Simulation summary

Mg2InSbN4 (Pmn21) by r2SCAN (remark: no self-trapped carrier was found) => energy gain on self-trapping of an excess electron 0.00 eV, self-trapping energy of a metal- or metalloid-centered electron polaron 0.00 eV
Sc3P2S (Immm) by r2SCAN => mean atomic volume 18 Å³/atom
Ga4GeSb2Te (I-42m) by HSE06+D3 => E_form -0.2 eV/atom
germanium disulphide (P42/nmc) by r2SCAN+rVV10 => shear modulus 19 GPa, elastic modulus 49 GPa [experiment: GeS2 (amorphous): shear modulus = 8.9 GPa, Young's modulus = 20 GPa]